gaseous Cu(thd), name: (2,2,6,6-tetramethyl-3,5-heptanedionato)copper by PBE0-D3(BJ)//ωB97X-D3(BJ) (remark: not checked against measurements) -> EA_v 0.24 eV, electron affinity E(optimized neutral) − E(optimized anion) 0.51 eV, negative-ion vertical detachment energy 0.99 eV
gaseous Os(OH)2, name: dihydroxoosmium by ωB97M-V//ωB97X-D3(BJ) (remark: not checked against measurements; includes a large, rough spin-orbit shift; a ground state's spin is unsure) -> EA_v 0.87 eV, electron affinity E(optimized neutral) − E(optimized anion) 1.46 eV